First-principles data

HSE06 gives Al6PAs5(100) (C2) (17.9 Å thick film) a surface energy of 0.8 J/m2.
GAM gives Ti4Ta4W3(110) (C2/m) (13.4 Å thick film) (remark: doubtful: it includes the strain energy of another functional's geometry) a surface energy of 3.2 J/m2.
HSE06 gives the (110) surface of Ru4CoAl5 (P4/mmm) (8.3 Å film) (remark: doubtful: it includes the strain energy of another functional's geometry) a surface energy of 2.5 J/m2.
r²SCAN gives the (100) surface of CaTi2Ir2 (I4/mmm) (6.3 Å film) a surface energy of 1.8 J/m2.
HSE06 gives ScTi2N2(010) (Immm) (8.2 Å thick film) (remark: doubtful: it includes the strain energy of another functional's geometry) a surface energy of 1.8 J/m2.
LDA gives ordered In0.5Ga0.5N(100) (Pmc2_1) (8.3 Å thick film) (remark: doubtful: it includes the strain energy of another functional's geometry) a surface energy of 1.8 J/m2.
GGA-PBEsol predicts that Au7Zn2Ga2(010) (Imm2) (18.5 Å thick film) has a surface energy of 0.7 J/m2.
MEAM (force field) predicts that Pd3Ni7(100) (C2/m) (12.7 Å thick film) has a surface energy of 1.9 J/m2.